- Nb$_2$Ti$_5$C$_3$N$_4$ (space group R3m, No. 160), at p = 16 GPa: DFT (PBE) density of states within about 0.4 eV of the Fermi energy 0.327 states/eV per atom
- Nb$_8$CN$_7$ (space group C2/m, No. 12): LDA (VWN) density of states within about 0.4 eV of the Fermi energy 0.282 states/eV per atom
- Ge$_2$SbInTe$_5$ (space group P3m1, No. 156), +1.2% biaxial strain parallel to (0001): r2SCAN meta-GGA density of states within about 0.4 eV of the Fermi energy 0.227 states/eV per atom
- Co$_8$SiGe$_3$ (space group Imm2, No. 44), at p = 16 GPa: DFT (PBE) density of states within about 0.4 eV of the Fermi energy 1.004 states/eV per atom
- Mo$_3$TaS$_5$Se$_3$ (space group Pm, No. 6): r2SCAN meta-GGA density of states within about 0.4 eV of the Fermi energy 0.215 states/eV per atom
- Ru2IrAg (space group Pmm2), +1% biaxial strain in the (001) plane, other dimensions held: DFT-LDA density of states within about 0.4 eV of the Fermi energy 1.147 states/eV per atom
- AlTaZrC (space group P6$_3$mc, No. 186): DFT-LDA density of states within about 0.4 eV of the Fermi energy 0.320 states/eV per atom
- Al$_2$RuB$_6$ (space group R$\bar{3}$m, No. 166), ordering with R$\bar{3}$m symmetry, 42% of pairs unlike: DFT (PBE) density of states within about 0.4 eV of the Fermi energy 0.314 states/eV per atom, total energy minus that of the R$\bar{3}$m configuration in which 67% of pairs are unlike -7.678 meV atom⁻¹
- V$_2$Ti$_4$HfN$_7$ (space group R3m, No. 160): DFT (PBEsol) density of states within about 0.4 eV of the Fermi energy 0.531 states/eV per atom
- InNiTi (space group Amm2, No. 38), in the TiNiAl lattice: DFT-LDA density of states within about 0.4 eV of the Fermi energy 0.945 states/eV per atom, DOS spin polarization near E$_F$ 4.05 %, largest atomic spin magnetic moment 0.420 μB
- Co3NiSi8 (space group C2/m), +3% biaxial strain in the (100) plane: r2SCAN meta-GGA density of states within about 0.4 eV of the Fermi energy 0.268 states/eV per atom, total energy per atom referenced to zero strain 26.44 meV atom⁻¹, half-trace of the in-plane stress tensor (compression negative) 10.72 GPa
- Hf$_6$CN$_5$ (space group P$\bar{3}$m1, No. 164), +0.5% [1$\bar{1}$00] uniaxial strain: r2SCAN meta-GGA density of states within about 0.4 eV of the Fermi energy 0.264 states/eV per atom, total energy per atom referenced to zero strain 0.319 meV atom⁻¹, uniaxial normal stress (compression negative) 1.960 GPa